{"formula": "otherwise hydrogen-terminated Si(110) surface", "case": "cell's unreacted Si-H bonds (7, held in place) around the step SiHCl3(g) → SiHCl2* + Cl* (at two bonded surface atoms (bare Si and bare Si)), A_cell = 1.3 nm²", "xc": "PBEsol Born charges", "remark": "not checked against measurements; the product may have lower forms; rough, from few k-points", "summed infrared intensity of their stretches (after the step, field normal to the surface) [km/mol]": 32}
{"formula": "otherwise hydrogen-terminated Ge(110) surface", "case": "cell's unreacted Ge-H bonds (9, held in place) around the step GeH4(g) → GeH3* + H* (at two bonded surface atoms (bare Ge and bare Ge)), A_cell = 1.4 nm²", "xc": "PBEsol Born charges", "remark": "not checked against measurements; the product may have lower forms; rough, from few k-points", "summed infrared intensity of their stretches (after the step, field normal to the surface) [km/mol]": 114}
{"formula": "amorphous SiO2 with 4.1 OH per nm²", "case": "cell's unreacted O-H bonds (4, held in place) around the step O-H* + SiMe3Cl → O-SiMe2Cl* + CH4, 1.5 nm² cell", "xc": "PBEsol Born charges", "remark": "not checked against measurements; one small patch, and a learned potential made the glass; the product may have lower forms; rough, from few k-points", "summed infrared intensity of their stretches (after the step, field normal to the surface) [km/mol]": 36}